Computed values

compound  system  method  remark  initial-state O 1s core-level binding energy shift relative to the O average in the defect-free film [eV]  initial-state O 1s core-level binding energy shift relative to the same atom in the defect-free structure [eV]
amorphous In-Ga-O with In:Ga = 3:1  O atom (bonded to 1 In and 2 Ga; 2.80 Å from the defect) at interstitial H (charge -1; as a hydroxyl; nearest metals Ga at 2.3 Å, Ga at 2.4 Å, In at 2.8 Å, In at 3.0 Å and In at 3.1 Å)  r2SCAN meta-GGA  not checked against measurements; a learned potential made the glass; it may ionize in a larger cell; metals trap two of the electrons, and in HSE06 such forms are almost never as stable as charge +1; without the cell's charged background, about 0.2 eV higher per unit of positive charge; with the core hole its sign may differ  0.11  -0.24
amorphous Ga2O3  O atom (bonded to 3 Ga; 3.35 Å from the defect) at an O vacancy (charge 0; the missing O was bonded to 3 Ga; nearest metals Ga at 1.4 Å, Ga at 1.5 Å, Ga at 2.8 Å, Ga at 3.2 Å and Ga at 3.3 Å)  r2SCAN meta-GGA  not checked against measurements; a learned potential made the glass; with the core hole its sign may differ  0.51  0.01